Calculated properties

CdAlSbTe (space group R3m, #160), Cr-for-Al substitution, at the allowed chemical potentials that minimize its formation energy; r²SCAN+rVV10 with HSE06 band edges; formation energy (E_F = E_g/2): 1.44 eV
Au2SiS3 (space group Pnnm, #58); r²SCAN+rVV10; exfoliation energy normalised by in-plane area: 18.1 meV/Å^2; per-atom exfoliation energy: 70 meV atom⁻¹; monolayer ionization potential: 5.72 eV
BaCaCrF7(111) (space group P2/c, #13), top layer F (out of 3 F), then 4 F, 2 F (out of 3 F) and CrF, from the bulk band edges; HSE; electron affinity: 2.64 eV
MgPd2PtO6 (space group Cmmm), (021) surface, ending in 2 O over O; r²SCAN; vacuum work function: 5.93 eV
Ag2CdSiTeSe3 (space group Cm, #8), Tm-for-Cd substitution; HSE (remark: 4f levels left out); (0/+) CTL above the VBM: 1.19 eV; (0/+) CTL below the CBM: 0.02 eV
CaAg2SiSe4 (space group I222, #23), Al-for-Si substitution; HSE; (-/0) CTL above the VBM: 0.02 eV; (-/0) CTL below the CBM: 0.78 eV
MgZnO2 (space group R-3m, #166), Li-for-Mg substitution; r²SCAN with HSE06 band edges (remark: further charges may be stable); (-/0) CTL above the VBM: 0.89 eV; (-/0) CTL below the CBM: 3.58 eV
Pd3PtS4 (space group P42/m), (101) surface, ending in Pd over 2 S, from the bulk band edges; HSE; ionisation energy: 5.96 eV
ZnAl4O7(201) (space group C2/c, #15), top layer Al, then O, Al and 2 O; r²SCAN; surface energy γ: 1.28 J m-2
LiTiF5 (space group C2/c), Pm on Li's site; r²SCAN with HSE06 band edges (remark: further charges may be stable); full width at half maximum of the emission band at room temperature for hole capture at charge +1: 0.59 eV
ilmenite-type MgGeO3 (space group R-3), Mg on Ge's site; r²SCAN with HSE06 band edges (remark: further charges may be stable); number of singly occupied orbitals in the -1 charge state: 1; number of singly occupied orbitals in the -2 charge state: 0.00
cubic ZnIn2S4, F-for-S substitution, at the allowed chemical potentials that minimize its formation energy; r²SCAN with HSE06 band edges; formation energy in the +1 charge state with the Fermi level at the valence band maximum: -1.26 eV; formation energy in the 0 charge state with the Fermi level at the valence band maximum: 1.09 eV
CaSeO4 (space group Cmce), (010) surface, ending in O over CaSeO2, from the bulk band edges; r²SCAN; ionisation energy: 8.28 eV
InGaAlSb3 (space group Imm2), In vacancy; r²SCAN+rVV10 with HSE06 band edges (remark: further charges may be stable); (-/+) CTL above the VBM: 0.18 eV; (-/+) CTL below the CBM: 0.77 eV; (2-/-) CTL above the VBM: 0.33 eV; (2-/-) CTL below the CBM: 0.62 eV; (3-/2-) CTL above the VBM: 0.58 eV; (3-/2-) CTL below the CBM: 0.37 eV
Ag2TeS3(100) (space group Cmc21, #36), top layer S, then Ag, from the bulk band edges; HSE; ionisation energy: 6.08 eV
monoclinic CeNbO4(010), top layer 2 O, then Ce; r²SCAN+U; local moment on the cerium atoms nearest the surface: 0.94 Bohr magnetons